{"compound": "ZnMe2 adsorbed on bare Ge(100), with buckled dimers (p(2×2))", "system": "coverage 0.78 per nm², reacted: split into ZnCH3 (on Ge) and CH3 (on Ge), 1 Zn-C bond opened", "method": "ωB97M-V//r²SCAN+rVV10", "remark": "the same calculation in r2SCAN+rVV10 missed its lab check; other products may be lower", "reactive adsorption energy from the gas (negative if exothermic) [eV]": -2.09}
{"compound": "SiH2Cl2 adsorbed on bare Ir(111)", "system": "coverage 0.98 per nm², reacted: split into SiCl2 (on Ir) and 2 × H (on Ir), 2 Si-H bonds opened", "method": "vdW-DF2", "remark": "the same calculation in r2SCAN+rVV10 missed its lab check", "reactive adsorption energy from the gas (negative if exothermic) [eV]": -1.56}
{"compound": "SiH₂Cl₂ adsorbate on a bare α-Al₂O₃(0001) slab", "system": "coverage 0.73 per nm², reacted: split into SiH2 (on O) and 2 × Cl (on Al), 2 Si-Cl bonds opened", "method": "rev-vdW-DF2//r²SCAN+rVV10", "remark": "not checked against measurements; other products may be lower", "reactive adsorption energy from the gas (negative if exothermic) [eV]": -2.89}
{"compound": "F₂ on low-cristobalite SiO₂(101) with OSiMe3 and OH densities of 2.4 and 2.4 per nm², respectively", "system": "coverage 0.61 per nm², reacted: split into F (on Si) and CH3F (with CH3 from the surface, unbound), 1 F-F bond opened", "method": "rev-vdW-DF2//r²SCAN+rVV10", "remark": "not checked against measurements; one of several forms of this termination; other products may be lower", "reactive adsorption energy from the gas (negative if exothermic) [eV]": -6.41}
{"compound": "SiH₂Cl₂ on fluorinated β-Ga₂O₃(010) (2.9 terminal F and 8.7 bridging F per nm²)", "system": "coverage 0.73 per nm², reacted: split into SiH2FCl (with F from the surface, unbound) and Cl (on Ga), 1 Si-Cl bond opened", "method": "r²SCAN+rVV10", "remark": "not checked against measurements; the surface is metastable, as it has a lower form; other products may be lower", "reactive adsorption energy from the gas (negative if exothermic) [eV]": -1.21}
{"compound": "Hf(NMe2)4 adsorbed on Si0.5Ge0.5(100), with OH on each dimer's Si and H on its Ge, on alternate sides of the row", "system": "coverage 0.82 per nm², reacted: HfC8H25N4 (with H from the surface, on O)", "method": "rev-vdW-DF2//r²SCAN+rVV10", "remark": "not checked against measurements; one random arrangement of the alloy; other products may be lower", "reactive adsorption energy from the gas (negative if exothermic) [eV]": -2.24}
{"compound": "AlMe2(OiPr) adsorbed on bare rutile TiO2(110)", "system": "coverage 0.87 per nm², reacted: split into AlC4H10O (on O and Ti) and CH3 (on Ti), 1 Al-C bond opened", "method": "r²SCAN+rVV10", "remark": "not checked against measurements; depends on the slab's thickness; counts from the monomer, though the vapour can be largely dimers; other products may be lower", "reactive adsorption energy from the gas (negative if exothermic) [eV]": -3.08}
{"compound": "atomic H adsorbed on Si(110), with one H on each top Si atom", "system": "coverage 0.80 per nm², reacted: H2 (with H from the surface, unbound)", "method": "rev-vdW-DF2//r²SCAN+rVV10", "remark": "not checked against measurements; other products may be lower", "reactive adsorption energy from the gas (negative if exothermic) [eV]": -1.34}
{"compound": "AlMe2Cl adsorbed on fluorinated wurtzite ZnO(10-10), with 11.9 F per nm²", "system": "coverage 0.75 per nm², reacted: split into AlC2H6 (on F, O and Zn) and Cl (on Zn), 1 Al-Cl bond opened", "method": "ωB97M-V//r²SCAN+rVV10", "remark": "not checked against measurements; counts from the monomer, though the vapour can be largely dimers; the surface is metastable, as it has a lower form; other products may be lower", "reactive adsorption energy from the gas (negative if exothermic) [eV]": -2.21}
{"compound": "CoCp2 adsorbed on bare RuAl(110)", "system": "coverage 1.00 per nm², reacted: split into CoC10H8 (on Ru) and 2 × H (on Ru), 2 C-H bonds opened", "method": "rev-vdW-DF2", "remark": "the same calculation in r2SCAN+rVV10 missed its lab check; other products may be lower", "reactive adsorption energy from the gas (negative if exothermic) [eV]": -3.27}
{"compound": "adsorption system of CH₂ on hydroxylated HfO₂(1̄11) (monoclinic phase), 2.3 terminal and 2.3 bridging OH nm^-2", "system": "coverage 0.76 per nm², reacted: CH3 (with H from the surface, on O)", "method": "rev-vdW-DF2//r²SCAN+rVV10", "remark": "not checked against measurements; other products may be lower", "reactive adsorption energy from the gas (negative if exothermic) [eV]": -4.03}
{"compound": "InMe3 adsorbed on bare Co(0001)", "system": "coverage 1.19 per nm², reacted: split into InCH3 (on Co) and 2 × CH3 (on Co), 2 In-C bonds opened", "method": "vdW-DF2", "remark": "the same calculation in r2SCAN+rVV10 missed its lab check", "reactive adsorption energy from the gas (negative if exothermic) [eV]": -1.40}
{"compound": "AlMe2(OiPr) adsorbed on bare CoSi2(111), ending in a Si-Co-Si trilayer", "system": "coverage 0.91 per nm², reacted: split into AlC4H10O (on Co and Si) and CH3 (on Si), 1 Al-C bond opened", "method": "vdW-DF2", "remark": "not checked against measurements; counts from the monomer, though the vapour can be largely dimers; other products may be lower", "reactive adsorption energy from the gas (negative if exothermic) [eV]": -1.75}
{"compound": "Hf(OEt)4 adsorbed on TiN(111), with a full layer of O in the places of the next N", "system": "coverage 0.68 per nm², reacted: split into HfC6H15O3 (on O) and C2H5O (on Ti), 1 Hf-O bond opened", "method": "r²SCAN+rVV10", "remark": "not checked against measurements; an idealized termination; counts from the monomer, though the vapour can be largely dimers; other products may be lower", "reactive adsorption energy from the gas (negative if exothermic) [eV]": -2.85}
{"compound": "HI on clean Ru(0001)", "system": "coverage 0.99 per nm², reacted: split into I (on Ru) and H (on Ru), 1 I-H bond opened", "method": "r²SCAN+rVV10", "remark": "this method missed its lab check; other products may be lower", "reactive adsorption energy from the gas (negative if exothermic) [eV]": -3.50}
{"compound": "atomic N adsorbed on 4H-SiC(0001), with one H on each top Si atom", "system": "coverage 1.02 per nm², reacted: NH (with H from the surface, on Si)", "method": "r²SCAN+rVV10", "remark": "not checked against measurements; other products may be lower", "reactive adsorption energy from the gas (negative if exothermic) [eV]": -3.68}
{"compound": "AlMe2(OiPr) adsorbed on hydroxylated rutile SnO2(110), with 4.7 terminal OH and 4.7 bridging OH per nm²", "system": "coverage 0.78 per nm², reacted: AlC5H14O (with H from the surface, on O)", "method": "r²SCAN+rVV10", "remark": "not checked against measurements; depends on the slab's thickness; counts from the monomer, though the vapour can be largely dimers", "reactive adsorption energy from the gas (negative if exothermic) [eV]": -2.33}
{"compound": "F₂ on amorphous InGaZnO₄ with 6.9 OH/nm²", "system": "coverage 0.86 per nm², reacted: split into F (on Ga and Zn) and F (on Ga), 1 F-F bond opened", "method": "r²SCAN+rVV10", "remark": "not checked against measurements; one small patch, and a learned potential made the glass; the surface is metastable, as it has a lower form", "reactive adsorption energy from the gas (negative if exothermic) [eV]": -3.84}
{"compound": "tricarbonyl(2,3-dimethylbutadiene)ruthenium adsorbed on W(110), with half a layer of O in threefold hollows (2×1)", "system": "coverage 0.88 per nm², reacted: split into RuC8H10O2 (on W) and CO (on W), 1 Ru-C bond opened", "method": "vdW-DF2", "remark": "not checked against measurements; other products may be lower", "reactive adsorption energy from the gas (negative if exothermic) [eV]": -0.30}
{"compound": "H₂Se adsorbate on a hydroxylated monoclinic ZrO₂(1̄11) surface with a bridging OH coverage of 4.5 per nm²", "system": "coverage 0.75 per nm², reacted: split into SeH (on Zr) and H (on O), 1 Se-H bond opened", "method": "rev-vdW-DF2//r²SCAN+rVV10", "remark": "not checked against measurements; other products may be lower", "reactive adsorption energy from the gas (negative if exothermic) [eV]": -1.16}
{"compound": "HBr adsorbed on hydroxylated hexagonal La2O3(0001), with 10.0 OH per nm²", "system": "coverage 0.83 per nm², reacted: split into Br (on La) and H (on O), 1 Br-H bond opened", "method": "rev-vdW-DF2//r²SCAN+rVV10", "remark": "not checked against measurements; one of several forms of this termination; the surface is metastable, as it has a lower form; other products may be lower", "reactive adsorption energy from the gas (negative if exothermic) [eV]": -2.19}
{"compound": "SiMe3Cl adsorbed on fluorinated bixbyite In2O3(111), with 3.4 bridging F per nm²", "system": "coverage 0.56 per nm², reacted: split into SiC3H9F (with F from the surface, unbound) and Cl (on In), 1 Si-Cl bond opened", "method": "r²SCAN+rVV10", "remark": "not checked against measurements; other products may be lower", "reactive adsorption energy from the gas (negative if exothermic) [eV]": -1.99}
{"compound": "HCl adsorbed on AlN(0001) with 3/4 ML F (three F per four top Al atoms)", "system": "coverage 1.00 per nm², reacted: split into Cl (on Al) and H (on F), 1 Cl-H bond opened", "method": "ωB97M-V//r²SCAN+rVV10", "remark": "not checked against measurements; the slab has an unscreened polarization field; other products may be lower", "reactive adsorption energy from the gas (negative if exothermic) [eV]": -1.12}
{"compound": "W(CO)6 adsorbed on amorphous Si3N4 with 4.3 NH2 and 4.3 NH per nm²", "system": "coverage 0.86 per nm², reacted: 1 of its C on 1 N, 1 of its O on 1 Si, inserted into a surface bond, and in the surface 1 Si-N bond opened", "method": "HSE06-D3//r²SCAN+rVV10", "remark": "not checked against measurements; one small patch, and a learned potential made the glass; the surface is metastable, as it has a lower form; other products may be lower", "reactive adsorption energy from the gas (negative if exothermic) [eV]": -1.33}
{"compound": "acetic acid (HAc) on a bare (100)-oriented MgO substrate", "system": "coverage 0.71 per nm², reacted: split into C2H3O2 (on Mg) and H (on O), 1 O-H bond opened", "method": "RPBE-D3//r²SCAN+rVV10", "remark": "other products may be lower", "reactive adsorption energy from the gas (negative if exothermic) [eV]": -1.36}
{"compound": "ZnEt2 adsorbed on bare GaAs(110)", "system": "coverage 0.74 per nm², reacted: split into ZnC2H5 (on As) and C2H5 (on Ga), 1 Zn-C bond opened", "method": "r²SCAN+rVV10", "remark": "this method missed its lab check; other products may be lower", "reactive adsorption energy from the gas (negative if exothermic) [eV]": -1.61}
{"compound": "F₂ adsorbed on a freestanding MoS₂ monolayer with one S vacancy per 16 top-layer S sites", "system": "coverage 0.72 per nm², reacted: split into 2 × F (on Mo), 1 F-F bond opened", "method": "HSE06-D3//r²SCAN+rVV10", "remark": "not checked against measurements", "reactive adsorption energy from the gas (negative if exothermic) [eV]": -4.79}
{"compound": "Co₂(CO)₈ on clean Cu(111)", "system": "coverage 1.14 per nm², reacted: split into 2 × CoC4O4 (on Cu), 1 Co-Co bond opened", "method": "vdW-DF2", "remark": "the same calculation in r2SCAN+rVV10 missed its lab check; other products may be lower", "reactive adsorption energy from the gas (negative if exothermic) [eV]": -1.36}
{"compound": "SiCl₄ on the bare (111) surface of bixbyite Y₂O₃", "system": "coverage 0.52 per nm², reacted: split into SiCl3 (on O) and Cl (on Y), 1 Si-Cl bond opened", "method": "HSE06-D3//r²SCAN+rVV10", "remark": "not checked against measurements; other products may be lower", "reactive adsorption energy from the gas (negative if exothermic) [eV]": -4.34}
{"compound": "SiH3(NMe2) adsorbed on bare Cu2O(111)", "system": "coverage 0.81 per nm², reacted: split into SiC2H8N (on Cu and O) and H (on Cu), 1 Si-H bond opened", "method": "ωB97M-V//r²SCAN+rVV10", "remark": "not checked against measurements; other products may be lower", "reactive adsorption energy from the gas (negative if exothermic) [eV]": -2.62}
{"compound": "CO₂ adsorbed on the clean NiAl(110) surface", "system": "coverage 1.08 per nm², reacted: split into O (on Al and Ni) and CO (on Ni), 1 C-O bond opened", "method": "r²SCAN+rVV10", "remark": "this method missed its lab check; other products may be lower", "reactive adsorption energy from the gas (negative if exothermic) [eV]": -1.54}
{"compound": "Sn(NMe2)4 adsorbed on bare Mo(110)", "system": "coverage 0.89 per nm², reacted: split into SnC4H12N2 (on Mo) and 2 × C2H6N (on Mo), 2 Sn-N bonds opened", "method": "r²SCAN+rVV10", "remark": "this method missed its lab check; other products may be lower", "reactive adsorption energy from the gas (negative if exothermic) [eV]": -6.46}